{"compound": "amorphous Si35N33H21C11 at 2.658 g/cm³", "method": "DFT (r2SCAN)", "remark": "a learned potential made the glass", "total dielectric constant (electronic + ionic)": 8.12}
{"compound": "amorphous Si62Ti22Ca16 oxide", "method": "r2SCAN+rVV10", "remark": "a learned potential made the glass", "material density [g/cm^3]": 2.744, "Young's modulus of elasticity [GPa]": 70.3, "⟨CN_cation⟩": 4.57, "average bond length [Å]": 1.861, "formation energy per atom [eV atom⁻¹]": -3.10}
{"compound": "a-Sb₃₉Se₄₉Te₁₂", "method": "r2SCAN+rVV10", "remark": "a learned potential made the glass", "material density [g/cm^3]": 5.338, "Young's modulus of elasticity [GPa]": 18.3, "average bond length [Å]": 2.688, "formation energy per atom [eV atom⁻¹]": -0.150}
{"compound": "amorphous Fe55B20Zr18Ta7", "method": "DFT (r2SCAN)", "remark": "a learned potential made the glass", "material density [g/cm^3]": 8.013, "average coordination number": 11.9, "average bond length [Å]": 2.622, "formation energy per atom [eV atom⁻¹]": -0.0483}
{"compound": "a-Si₀.₅S₀.₃Se₀.₂", "method": "r2SCAN+rVV10", "remark": "a learned potential made the glass", "material density [g/cm^3]": 2.453, "Young's modulus of elasticity [GPa]": 32.3, "average coordination number": 3.01, "average bond length [Å]": 2.258, "formation energy per atom [eV atom⁻¹]": -0.323}
{"compound": "amorphous Ge15As12In7Se66", "method": "r2SCAN with HSE06's shift", "remark": "a learned potential made the glass; this method failed a lab check: Tauc gap, between like materials", "calculated optical band gap (Tauc) [eV]": 1.68}
{"compound": "a-Cu₅Mo₂₂N₁₀Zr₆₃", "method": "DFT (r2SCAN)", "remark": "a learned potential made the glass", "material density [g/cm^3]": 7.179, "average coordination number": 11.8, "average bond length [Å]": 3.021, "formation energy per atom [eV atom⁻¹]": -0.224}
{"compound": "a-Hf₀.₄₅Zr₀.₂₈Si₀.₁₇Y₀.₁O₁.₉₅", "method": "r2SCAN+rVV10", "remark": "a learned potential made the glass", "material density [g/cm^3]": 6.722, "Young's modulus of elasticity [GPa]": 129, "⟨CN_cation⟩": 6.03, "average bond length [Å]": 2.083, "formation energy per atom [eV atom⁻¹]": -3.58}
{"compound": "a-C₀.₉₄Si₀.₀₆ (ρ = 3.318 g/cm³)", "method": "r2SCAN+rVV10", "remark": "a learned potential made the glass", "Young's modulus of elasticity [GPa]": 743, "average coordination number": 3.91, "average bond length [Å]": 1.584, "formation energy per atom [eV atom⁻¹]": 0.609, "scalar pressure [GPa]": 12}
{"compound": "a-S₂₈Sb₄₀Se₃₂", "method": "r2SCAN with HSE06's shift", "remark": "a learned potential made the glass; this method failed a lab check: Tauc gap, between like materials", "calculated optical band gap (Tauc) [eV]": 1.61}
{"compound": "amorphous Si70B16Ca14 oxynitride with 61% N", "method": "r2SCAN with HSE06's shift", "remark": "a learned potential made the glass", "calculated optical band gap (Tauc) [eV]": 4.86, "refractive index at a wavelength of 633 nm": 1.802}
{"compound": "a-Ti₀.₃₈Pb₀.₂₇Nb₀.₂Ta₀.₁₅O₁.₉₀₅", "method": "r2SCAN with HSE06's shift", "remark": "a learned potential made the glass", "calculated optical band gap (Tauc) [eV]": 3.86, "refractive index at a wavelength of 633 nm": 2.312}
{"compound": "a-Ge₁₀Sb₁₁Se₆₇Te₁₂", "method": "r2SCAN with HSE06's shift", "remark": "a learned potential made the glass; this method failed a lab check: Tauc gap, between like materials", "calculated optical band gap (Tauc) [eV]": 1.36}
{"compound": "B₂₂Co₇₁Ta₇ amorphous alloy", "method": "DFT (r2SCAN)", "remark": "a learned potential made the glass", "material density [g/cm^3]": 9.369, "average coordination number": 12.2, "average bond length [Å]": 2.428, "formation energy per atom [eV atom⁻¹]": -0.00539}
{"compound": "a-Al₀.₅₃La₀.₁₉Y₀.₁₈Hf₀.₁OxNy (N/(N+O) = 0.21)", "method": "r2SCAN with HSE06's shift", "remark": "a learned potential made the glass", "calculated optical band gap (Tauc) [eV]": 4.31, "refractive index at a wavelength of 633 nm": 1.972}
{"compound": "a-Nb₀.₃₂Al₀.₀₇Te₀.₆₁O₂.₁₂₅", "method": "r2SCAN+rVV10", "remark": "a learned potential made the glass", "material density [g/cm^3]": 5.131, "Young's modulus of elasticity [GPa]": 57.8, "⟨CN_cation⟩": 4.52, "average bond length [Å]": 1.951, "formation energy per atom [eV atom⁻¹]": -1.84}